Simulation summary

MACE-MPA-0 (machine-learned potential) gives Y2CuAgC (P4/mmm) a lowest zone-center optical phonon frequency (negative if imaginary) of 39.08 cm⁻¹.
DFT (PBEsol) predicts that magnesium zinc selenide (MgZn5Se6) (Pmm2) has a lowest zone-center optical phonon frequency (negative if imaginary) of 41.87 cm⁻¹, a mean clamped-ion dielectric constant of 6.901, an average κ_L at 300 K of 12.05 W/(m K), an average lattice thermal conductivity of the isotopically pure crystal at 300 K of 12.47 W/(m K) and a n_∞ (orientational average) of 2.627.
HSE06 hybrid DFT gives the Y-In-Cu compound YInCu (I4mm) a lowest zone-center optical phonon frequency (negative if imaginary) of 105.1 cm⁻¹.
PET-MAD-S 1.6 (machine-learned potential) predicts that ScAlN2 (P4/mmm) (+1.6% biaxial strain in the (001) plane) has a lowest zone-center optical phonon frequency (negative if imaginary) of 79.41 cm⁻¹.
PET-MAD-S 1.6+D3(BJ) (machine-learned potential) gives HgAlSF (P3m1) a lowest zone-center optical phonon frequency (negative if imaginary) of 21.22 cm⁻¹.
PET-OMat-S (machine-learned potential) gives nickel indium germanide (Ni4InGe3) (Im-3m) a lowest zone-center optical phonon frequency (negative if imaginary) of -44.35 cm⁻¹.
MACE-MPA-0 (machine-learned potential) predicts that LiCa2PO (P4/mmm) has a lowest zone-center optical phonon frequency (negative if imaginary) of 86.81 cm⁻¹.
DFT (PBEsol) predicts that B4PAsSb2 (R3m) (+1% uniaxial strain along [11-20], other dimensions held) has a lowest zone-center optical phonon frequency (negative if imaginary) of 78.64 cm⁻¹.
PET-OMat-S (machine-learned potential) gives the Mo-Pt-Cu compound MoPt2Cu (P4/mmm) a lowest zone-center optical phonon frequency (negative if imaginary) of 91.79 cm⁻¹.
PET-OMat-S+D3(BJ) (machine-learned potential) gives ZrSiC2 (P3m1) (at 7.5 GPa) a lowest zone-center optical phonon frequency (negative if imaginary) of 154.4 cm⁻¹.
vdW-DF-C09 gives CH4 (methane) (I-43m) (at 1.5 GPa) a lowest zone-center optical phonon frequency (negative if imaginary) of 342.7 cm⁻¹.
DFT (PBEsol) gives the Sr-Ag-Ga compound SrAg2Ga (R-3m) a lowest zone-center optical phonon frequency (negative if imaginary) of 46.89 cm⁻¹.
MACE-MPA-0 (machine-learned potential) predicts that SrCa4O5 (C2/m) has a lowest zone-center optical phonon frequency (negative if imaginary) of 127.8 cm⁻¹.
SevenNet-0 (machine-learned potential) gives Na2AcLaSe4 (P2/m) a lowest zone-center optical phonon frequency (negative if imaginary) of 43.79 cm⁻¹.
DFT (PBEsol) gives Sn2Si3C3 (Pm) (+1% biaxial strain in the (100) plane, other dimensions held) a lowest zone-center optical phonon frequency (negative if imaginary) of 71.47 cm⁻¹.
DFT (PBEsol) gives MgZn5S3Se3 (P3m1) (+2.4% biaxial strain in the (0001) plane) a lowest zone-center optical phonon frequency (negative if imaginary) of 32.03 cm⁻¹, a mean clamped-ion dielectric constant of 6.283, a n_∞ (orientational average) of 2.506 and a birefringence n_∥ − n_⊥ relative to the optic axis of -0.048.